1. Ge-substituted BAs (F-43m, 1.56% Ge occupancy on the As site, 5.7×10²⁰ cm⁻³), host at its undoped r2SCAN lattice constants, with an ordered array of neutral impurities: DFT-r2SCAN (remark: the same calculation in HSE06 missed its lab check) Δm*_opt/m*_opt due to SOC (undoped host, rigid bands, same p) 14 %
2. diamond:As (Fd-3m host, 3.12% As occupancy of the C sites, 5.5×10²¹ dopants per cm³), host at its undoped r2SCAN lattice constants, with an ordered array of neutral impurities: DFT-r2SCAN (remark: the same calculation in HSE06 missed its lab check) spin-orbit-induced relative change in m*_opt of the undoped host at equivalent rigid-band electron doping 0.0 %
3. Zn2SnO4 (P4122), with 6.25% of O replaced by F (3.1 × 10^21 cm^-3), periodic array of neutral dopants, site beside 3 Zn and 1 Sn, at the undoped r2SCAN lattice, site symmetry 1: DFT-r2SCAN (remark: the same calculation in HSE06 missed its lab check; another form is close in energy, and other methods may prefer it) spin-orbit-induced relative change in m*_opt of the undoped host at equivalent rigid-band electron doping 0.0 %
4. Ca-substituted InP (F-43m, 1.56% Ca occupancy on the In site, 3.1×10²⁰ cm⁻³), neutral dopants in a periodic supercell, undoped r2SCAN+rVV10 lattice parameters: DFT-r2SCAN (remark: the same calculation in HSE06 missed its lab check) Δm*_opt/m*_opt due to SOC (undoped host, rigid bands, same p) 14 %
5. Si-substituted AlP (F-43m, 3.12% Si occupancy on the Al site, 7.6×10²⁰ cm⁻³), host at its undoped r2SCAN lattice constants, with an ordered array of neutral impurities: DFT-r2SCAN (remark: the same calculation in HSE06 missed its lab check) spin-orbit-induced relative change in m*_opt of the undoped host at equivalent rigid-band electron doping 0.0 %
6. C-doped InAlP2 (P4̅m2), 3.12% C_P, 6.8×10²⁰ cm⁻³, ordered alloy, neutral dopants in a periodic supercell, undoped r2SCAN lattice parameters: DFT-r2SCAN (remark: the same calculation in HSE06 missed its lab check) Δm*_opt/m*_opt due to SOC (undoped host, rigid bands, same p) 3 %
7. 2H-WSe2 (P63/mmc) with V on 4.17% of the W sites (6.7×10²⁰ cm⁻³), bulk layered crystal, periodic array of neutral dopants, at the undoped r2SCAN+rVV10 lattice: r2SCAN on r2SCAN+rVV10 geometries (remark: the same calculation in HSE06 missed its lab check) Δm*_opt/m*_opt due to SOC (undoped host, rigid bands, same p) -11 %
8. HfS2, P-3m1 phase, with 2.08% of S replaced by Br (6.2 × 10^20 cm^-3), bulk layered solid, periodic dopant array in the neutral charge state, lattice constrained to that of the undoped solid (r2SCAN+rVV10): r2SCAN on r2SCAN+rVV10 geometries (remark: the same calculation in HSE06 missed its lab check) spin-orbit-induced relative change in m*_opt of the undoped host at equivalent rigid-band electron doping 0.0 %